Computed values

According to r²SCAN, Nb2WHTe6 (space group Cm, monoclinic) has a volume of 25.2 Å³ per atom. At the GGA-PBEsol level, Li12Zn3Al3Sn2 (space group Imm2, orthorhombic) shows a volume of 15.7 Å³ per atom. At the r²SCAN+rVV10 level, In2Bi (space group P63/mmc) shows a volume of 28.3 Å³ per atom. At the r²SCAN level, Nd2Ti2O5Se2 (space group Cmmm, orthorhombic) shows a density of 5.12 g/cm³ and an energy above competing phases of 28 meV/atom. According to r²SCAN, Cs2LiBiO4 (space group Cmc21, orthorhombic) has a frequency of the strongest Raman line of 657 cm⁻¹, a scattering efficiency of the strongest Raman line above 50 cm⁻¹ of 340.9 10⁻⁹ per cm and steradian, a scattering efficiency of all the Raman lines above 50 cm⁻¹, longitudinal ones aside of 1145.3 10⁻⁹ per cm and steradian, a share of the strongest Raman line in the area of all above 50 cm⁻¹, longitudinal ones aside of 30 % and a highest vibration at Γ, without the longitudinal shift of 676 cm⁻¹. According to GGA-PBEsol, SrGa4 (space group I4/mmm) has a phonon-limited resistivity at 300 K along the best direction of 14.25 μΩ cm, a ratio of the highest to the lowest resistivity by direction of 2.78, a phonon-limited resistivity at 77 K by Ziman's formula of 3.48 μΩ cm, a rise of the phonon-limited resistivity with temperature at 300 K of 0.35 % per K, a Drude lifetime of the electrons at 300 K of 12.1 fs and a plasma energy in PBEsol of 4.72 eV. At the a calculation of effective masses (r²SCAN on HSE06's structure, without spin-orbit coupling) level, monoclinic disilver carbonate shows a mean hole mass of 1.30 mₑ, a density-of-states mass of the electrons of 0.86 mₑ, an electron mass in the lightest direction of 0.40 mₑ, an electron mass in the heaviest direction of 1.80 mₑ, an electrons' distance to the next band at their edge of 1.98 eV and a density-of-states mass of the holes of 4.84 mₑ. According to r²SCAN+rVV10, for the best-conducting or the mean polarisation, ZrMo3 (space group Pm-3n, cubic) has an energy of the lowest plasmon for the best-conducting or the mean polarisation of 11.14 eV. According to r²SCAN, Rb2Sr2W3O12 (space group C2, monoclinic) has an electronic permittivity of 2.37, a lowest optical vibration at Γ of -42 cm⁻¹ and a highest vibration at Γ, with the longitudinal shift of 966 cm⁻¹. At the r²SCAN, for the best-conducting or the mean polarisation level, ordered Ba0.5Sr0.5NbO3 (space group P4/mmm, tetragonal) shows an energy of the lowest plasmon for the best-conducting or the mean polarisation of 2.19 eV. According to r²SCAN, Li3In2Pb (space group P-3m1, trigonal) has a density of 6.28 g/cm³, an energy above competing phases of 29 meV/atom, a cohesive energy of 2.38 eV/atom and a states at Fermi level of 0.29 per eV per atom. At the r²SCAN+rVV10 level, AgI (silver monoiodide) (space group Cmcm, orthorhombic) shows a density-of-states mass of the electrons of 1.31 mₑ, an electron mass in the lightest direction of 0.32 mₑ, an electron mass in the heaviest direction of 2.81 mₑ, an electrons' distance to the next band at their edge of 0.51 eV, a density-of-states mass of the holes of 1.65 mₑ and a hole mass in the lightest direction of 0.26 mₑ. Experiment gives AgI (phase not stated) an electron mass of 0.53 m_e (weighted average over directions). According to r²SCAN, PbSn(AsO4)2 (space group C2/m) has a formation energy of -1.50 eV per atom. At the r²SCAN level, KBiO3 (potassium bismuthate) (space group Cmcm, orthorhombic) shows a density of 6.48 g/cm³, an energy above competing phases of 32 meV/atom and a cohesive energy of 3.59 eV/atom. According to G0W0@r²SCAN, Sb2TeSe2 (space group R3m, rhombohedral) has a least direct gap by G0W0 from r2SCAN of 0.32 eV and an excess of the least direct gap over the band gap by G0W0 from r2SCAN of 0.00 eV. At the GGA-PBEsol level, Na2SO4·H2O (space group Pmn21, orthorhombic) shows a formation energy of -1.62 eV per atom.